| Crystal | Symmetry | experimental value | Functional | Result |
|---|---|---|---|---|
| galena (PbS) | - | hole mass = 0.1 m_e (halite, density-of-states) | r2SCAN+rVV10, averaged at 300 K | direction-averaged hole mass 0.16 m₀ |
| Sr₂OCl₂ | Ibam, No. 72 | - | r2SCAN, averaged at 300 K, over all directions | direction-averaged hole mass 4.87 m₀ |
| TaRuP | F4̄3m, No. 216 | - | r2SCAN, without spin-orbit coupling, averaged at 300 K, over all directions | direction-averaged hole mass 0.65 m₀ |
| TmTh₂Pt₂AgSn₃ | P3m1, No. 156 | - | r2SCAN, without spin-orbit coupling, averaged at 300 K, over all directions | direction-averaged hole mass 0.39 m₀ |
| KNbS2 | P-6m2 | - | r2SCAN+rVV10, without spin-orbit coupling, averaged at 300 K, over all directions | direction-averaged hole mass 0.56 m₀ |
| In₂TeS₄ | I4/m, No. 87 | - | r2SCAN+rVV10, averaged at 300 K | direction-averaged hole mass 2.40 m₀ |
| GaAlO₃ | R3c, No. 161 | - | r2SCAN, averaged at 300 K, over all directions | direction-averaged hole mass 2.06 m₀ |
| CuAu₃Ga₂Al₂Te₈ | P4̄, No. 81 | - | a calculation of effective masses (r2SCAN on HSE06's structure, without spin-orbit coupling) | direction-averaged hole mass 0.47 m₀; hole effective mass in the lightest direction 0.38 m₀; highest hole effective mass in any crystal direction 0.53 m₀; density of states effective mass of holes m_dh 0.60 m₀; vertical energy spacing from the valence band edge to the next band below 0.10 eV; minimum energy spacing between the highest and second-highest valence bands near the band edge 0.03 eV |
| Ba3Sn2O5S2 | I4/mmm | - | r2SCAN+rVV10, averaged at 300 K | direction-averaged hole mass 0.97 m₀ |
| PtZr2Se6 | P-31m | - | r2SCAN+rVV10, without spin-orbit coupling, averaged at 300 K, over all directions | direction-averaged hole mass 0.69 m₀ |
| Bi₂CoMnO₆ | C2/c, No. 15 | - | r2SCAN+U, averaged at 300 K | direction-averaged hole mass 3.54 m₀ |
| HgSe | Pnma, No. 62 | HgSe (zinc blende, F-43m): hole mass = 0.78 m_e (single value) | r2SCAN+rVV10, without spin-orbit coupling, averaged at 300 K, over all directions | direction-averaged hole mass 0.71 m₀ |
| TlBiZr₂Se₆ | R3̄, No. 148 | - | r2SCAN, without spin-orbit coupling, averaged at 300 K, over all directions | direction-averaged hole mass 1.06 m₀ |
| Cd₃ZnS₄ | I4̄2m, No. 121 | - | r2SCAN, averaged at 300 K, over all directions | direction-averaged hole mass 0.87 m₀ |
| HfSe2S | P21/m | - | r2SCAN+rVV10, without spin-orbit coupling, averaged at 300 K | direction-averaged hole mass 1.07 m₀ |
| Y₂Zr₂O₇ pyrochlore | - | - | r2SCAN, without spin-orbit coupling, averaged at 300 K, over all directions | direction-averaged hole mass 1.53 m₀ |
| Ba₃PbS₄ | Pm3̄m, No. 221 | - | r2SCAN+rVV10, averaged at 300 K | direction-averaged hole mass 0.31 m₀ |
| Ra₃Sn₂O₅S₂ | I4/mmm, No. 139 | - | r2SCAN+rVV10, averaged at 300 K | direction-averaged hole mass 0.96 m₀ |
| Ba₂PbTiO₆ | P4mm, No. 99 | - | r2SCAN, averaged at 300 K, over all directions | direction-averaged hole mass 1.57 m₀ |
| NaSc₂PS₂ | P3̄m1, No. 164 | - | r2SCAN+rVV10, without spin-orbit coupling, averaged at 300 K, over all directions | direction-averaged hole mass 0.44 m₀ |
| Zn2SnSiN4 | Pc | - | r2SCAN, averaged at 300 K, over all directions | direction-averaged hole mass 1.13 m₀ |
| Sr2MgTeO6 | R-3 | - | r2SCAN, averaged at 300 K, over all directions | direction-averaged hole mass 2.04 m₀ |
| SnGeS₂ | Pmn2₁, No. 31 | - | r2SCAN, averaged at 300 K, over all directions | direction-averaged hole mass 0.39 m₀ |
| garnet-type Ca₃Sc₂Ge₃O₁₂ | - | - | r2SCAN, averaged at 300 K, over all directions | direction-averaged hole mass 3.68 m₀ |